Crystal & System & Method & Remark & Thermodynamic threshold (T = 0 K) [eV] \\
\hline
gas-phase dissociative electron attachment e⁻ + BMe2(OiPr) → BMe(OiPr) + CH3⁻ & - & ωB97M-V//ωB97X-D3(BJ) & not checked against measurements & 4.37 \\
the gas-phase dissociative ionization e⁻ + AsCl3 → AsCl2⁺ + Cl + 2 e⁻ & - & ωB97M-V//ωB97X-D3(BJ) & not checked against measurements & 11.75 \\
dissociative electron ionisation of an isolated IrH(CO)$_2$ molecule giving neutral Ir(CO)$_2$, H⁺ and 2 outgoing electrons & - & ωB97M-V//ωB97X-D3(BJ) & not checked against measurements; includes a large, rough spin-orbit shift & 16.11 \\
the gas-phase dissociative electron attachment e⁻ + Sn(nBu)Cl2 → Sn(nBu)Cl⁻ + Cl & - & PBE0-D3(BJ)//ωB97X-D3(BJ) & not checked against measurements & 1.40 \\
gas-phase dissociative ionization e⁻ + n-C6H14 → CH3CH2CHCH2CH2CH3⁺ + H + 2 e⁻ & parent molecule: hexane & B2GP-PLYP-D3(BJ)//ωB97X-D3(BJ) & this method's mean absolute error is over its lab check's limit & 11.03 \\
dissociative electron ionisation of an isolated WH$_2$F$_2$ molecule giving neutral WHF$_2$, H⁺ and 2 outgoing electrons & - & PBE0-D3(BJ)//ωB97X-D3(BJ) & not checked against measurements; a ground state's spin is unsure & 16.51 \\
gas-phase dissociative ionization e⁻ + Mo(iPrCp)2 → Mo(iPrCp)⁺ (rearranged) + iPrCp + 2 e⁻ & - & r²SCAN-D4//ωB97X-D3(BJ) & not checked against measurements & 10.83 \\
the gas-phase dissociative electron attachment e⁻ + RuS → Ru⁻ + S & - & B2GP-PLYP-D3(BJ)//ωB97X-D3(BJ) & not checked against measurements; an atom's spin-orbit lowering may be too small & 3.22 \\
electron-impact ion-pair formation from gas-phase GaClBr giving GaBr⁺ and Cl⁻ & - & ωB97M-V//ωB97X-D3(BJ) & not checked against measurements & 8.05 \\
gas-phase dissociative ionization e⁻ + BMe(OMe) → BMe⁺ + OCH3 + 2 e⁻ & - & PBE0-D3(BJ)//ωB97X-D3(BJ) & not checked against measurements & 13.33 \\
the gas-phase dissociative ionization e⁻ + Sn(OMe) → Sn⁺ + OCH3 + 2 e⁻ & - & B2GP-PLYP-D3(BJ)//ωB97X-D3(BJ) & not checked against measurements & 10.26 \\
gas-phase dissociative ionization e⁻ + CuF(vtms) → CuF⁺ + SiMe3(vinyl) + 2 e⁻ & vtms: vinyltrimethylsilane & ωB97M-V//ωB97X-D3(BJ) & not checked against measurements & 12.26 \\
HfF⁻ + Cl dissociation channel of electron attachment to an isolated HfFCl molecule & - & ωB97M-V//ωB97X-D3(BJ) & not checked against measurements & 5.03 \\
electron-impact ion-pair formation from gas-phase FeI$_2$(CO)$_4$ giving FeI(CO)$_4$⁺ and I⁻ & - & ωB97M-V//ωB97X-D3(BJ) & not checked against measurements & 6.67 \\
the gas-phase dissociative electron attachment e⁻ + Ru(OH)3 → Ru(OH)2 + OH⁻ & - & r²SCAN-D4//ωB97X-D3(BJ) & not checked against measurements & 1.58 \\
dissociative (e,2e) ionization of gas-phase TaCl$_5$(CO) to CO⁺ and neutral TaCl$_5$ & - & B2GP-PLYP-D3(BJ)//ωB97X-D3(BJ) & not checked against measurements & 14.48 \\